DFT results

Calculations on the reaction MoOCl4 → MoOCl3* + Cl* on a-HfO2 with an OH site density of 6.7 sites/nm² (1.19 nm² cell, gas at 10 Pa) with transition-state theory on rev-vdW-DF2//r²SCAN+rVV10 (remark: this method missed its lab check on sticking probabilities; a lower path may exist; a proton moves first, over the path's highest saddle; includes a rearrangement of the surface; one patch of a glass that a learned potential made; other bonds change too) yield a log10(r_net / s⁻¹) per site at 150 °C, competing reactions neglected of 1.6, a log10(r_net / s⁻¹) per site at 250 °C, competing reactions neglected of 1.2, a log10(r_net / s⁻¹) per site at 350 °C, competing reactions neglected of 0.9 and a log10(r_net / s⁻¹) per site at 450 °C, competing reactions neglected of 0.2.
Calculations on Mo(CO)6 adsorbed on a full inhibitor layer of octylphosphonic acid (bound by OctPO3H2 → PC8H18O3* + ½ H2; 5.0 per nm²), less one molecule per cell, on clean TiN(100) (1.78 nm² cell, gas at 10 Pa) with transition-state theory on rev-vdW-DF2//r²SCAN+rVV10 (remark: not checked against measurements; with estimated vibrations) yield a log10(θ) at adsorption-desorption equilibrium for the intact molecule, 250 °C, reactions ignored of -9.1.
Calculations on Co(CO)3(NO) adsorbed on a full inhibitor layer of (dimethylamino)trimethylsilane (bound by SiMe3(NMe2) → SiC5H14N* + ½ H2; 1.9 per nm²), less one molecule per cell, on clean ruthenium (0001) surface (1.57 nm² cell) with rev-vdW-DF2//r²SCAN+rVV10 (remark: not checked against measurements) yield an E_ads of the molecule (negative = bound) of -3.27 eV.
With r²SCAN+rVV10, we obtain for the reaction C4H4N* + H2 → pyrrole + H* at a full inhibitor layer of pyrrole (bound by pyrrole → C4H4N* + ½ H2; 4.7 per nm²) on bare W(110) (1.48 nm² cell) (remark: this method missed its lab check on layers' densities and losses; a barrierless path may exist; a lower path may exist; the saddle may be that of another motion) an E_TS − E_IS, with the adsorbed state as initial state (IS) of 1.04 eV and a ΔE_TS (vs. separated reactants) of 0.78 eV.